Computed values

Within PBEsol, quasi-harmonic to first order, Cd6Tm2Zn (space group C2/m, No. 12) is found to have an αL (directional mean, 300 K, PBEsol) of 19.4 ppm/K, an average Grüneisen parameter at 300 K (PBEsol) of 2.13 and a PBEsol temperature derivative of pressure at constant volume at 300 K of 4.18 MPa/K.